Calculated properties

Task: estimate the r2SCAN on r2SCAN+rVV10 geometries result for an m-Hf<sub>0.5</sub>Zr<sub>0.5</sub>O<sub>2</sub> (-111) slab in vacuum (P21/c, 6 cation layers) (Hf and Zr in alternate planes, bare, doped with 1 Y for Hf and 1 interstitial H per 44 Å² cell, dopants in the middle layers) (remark: not checked against measurements).
Answer: E<sub>sol</sub> relative to bixbyite Y<sub>2</sub>O<sub>3</sub> and H<sub>2</sub>O (taken up) and monoclinic HfO<sub>2</sub> (given off) 0.118 eV per Y and unsigned change in vacuum-level step relative to the undoped film 0.17 eV